First-principles data

Formula, System, Functional, Remark, Result
bare copper(111), "reaction Ru(EtCp)(dmpd) → C14H19Ru* + H* (by C-H scission; Ru(EtCp)(dmpd) = (2,4-dimethylpentadienyl)(ethylcyclopentadienyl)ruthenium) at a full inhibitor layer of acetylacetone (enol) (bound by Hacac → C5H7O2* + ½ H2; 2.7 per nm²), A = 1.48 nm², P = 10 Pa", transition-state theory on rev-vdW-DF2//r²SCAN+rVV10, "not checked against measurements; an unconfirmed saddle; assumes that the H is carried off; the inhibitors move aside, over an unknown barrier; with estimated vibrations", "log10 of the net rate per site in s⁻¹, ignoring competing reactions (150 °C) -21.3; log10 of the net rate per site in s⁻¹, ignoring competing reactions (250 °C) -17.5; log10 of the net rate per site in s⁻¹, ignoring competing reactions (350 °C) -14.8"
bare ruthenium(0001), "reaction Ir(MeCp)(chd) → Ir(chd)* + MeCp* (Ir(MeCp)(chd) = (1,3-cyclohexadiene)(methylcyclopentadienyl)iridium), A = 1.01 nm², P = 10 Pa", transition-state theory on optB88-vdW//r²SCAN+rVV10, r2SCAN+rVV10 missed its lab check on sticking probabilities; a higher saddle may lie on the way; crowded by its periodic images; the adsorbed molecule has a nearly broken bond, "log10 of the net rate per site in s⁻¹, ignoring competing reactions (150 °C) 4.1; log10 of the net rate per site in s⁻¹, ignoring competing reactions (250 °C) 4.1; log10 of the net rate per site in s⁻¹, ignoring competing reactions (350 °C) 4.1; log10 of the net rate per site in s⁻¹, ignoring competing reactions (450 °C) 4.0"
bare W(110), "reaction HfCp(NMe2)3 → Hf(C5H5)(NMe2)2* + NMe2* (HfCp(NMe2)3 = (cyclopentadienyl)tris(dimethylamido)hafnium) at a full inhibitor layer of butyltrihydroxysilane (bound by Si(nBu)(OH)3 → SiC4H11O3* + ½ H2; 5.4 per nm²), 1.48 nm² cell, gas at 10 Pa", transition-state theory on rev-vdW-DF2//r²SCAN+rVV10, "not checked against measurements; a surface atom is drawn up, over an unknown barrier; from a constrained structure, not a true saddle; the final products' energy is unknown; with estimated vibrations", "log10 of the net rate per site in s⁻¹, ignoring competing reactions (150 °C) -129.2; log10 of the net rate per site in s⁻¹, ignoring competing reactions (250 °C) -105.9; log10 of the net rate per site in s⁻¹, ignoring competing reactions (350 °C) -90.0"
"aminated monoclinic HfO2(001), with 3.8 bridging NH2 and 3.8 bridging OH per nm²", "reaction N-H* + Hf(NMe2)4 → N-Hf(NMe2)3* + HNMe2 (Hf(NMe2)4 = tetrakis(dimethylamido)hafnium), 1.06 nm² cell, gas at 10 Pa", transition-state theory on rev-vdW-DF2//r²SCAN+rVV10, this method missed its lab check on sticking probabilities; crowded by its periodic images; the slab has a lower form; with estimated vibrations, "log10 of the net rate per site in s⁻¹, ignoring competing reactions (150 °C) -1.6; log10 of the net rate per site in s⁻¹, ignoring competing reactions (250 °C) -2.5; log10 of the net rate per site in s⁻¹, ignoring competing reactions (350 °C) -3.0; log10 of the net rate per site in s⁻¹, ignoring competing reactions (450 °C) -3.4"
α-cristobalite SiO2(101) with 4.9 single silanols per nm², "reaction Mo(PhEt)2 → Mo(PhEt)* + PhEt (Mo(PhEt)2 = bis(ethylbenzene)molybdenum), 1.63 nm² cell, gas at 10 Pa", transition-state theory on optB88-vdW//r²SCAN+rVV10, r2SCAN+rVV10 missed its lab check on sticking probabilities; a lower path may exist; the adsorbed product is no minimum; the products lie above the transition state, "log10 of the net rate per site in s⁻¹, ignoring competing reactions (150 °C) -21.1; log10 of the net rate per site in s⁻¹, ignoring competing reactions (250 °C) -16.2; log10 of the net rate per site in s⁻¹, ignoring competing reactions (350 °C) -13.0; log10 of the net rate per site in s⁻¹, ignoring competing reactions (450 °C) -10.7"
pristine TiN(100), "reaction MoO2Cl2 → MoO2Cl2* (between the inhibitors) at a full inhibitor layer of p-toluidine (bound by toluidine → C7H8N* + ½ H2; 5.6 per nm²), less one molecule per cell,, A = 1.78 nm², P = 10 Pa", transition-state theory on rev-vdW-DF2//r²SCAN+rVV10, "not checked against measurements; from a constrained structure, not a true saddle; the top may be a constrained point on the way into the layer; with estimated vibrations", "log10 of the net rate per site in s⁻¹, ignoring competing reactions (250 °C) -13.1; log10 of the net rate per site in s⁻¹, ignoring competing reactions (400 °C) -10.6; log10 of the net rate per site in s⁻¹, ignoring competing reactions (550 °C) -8.9"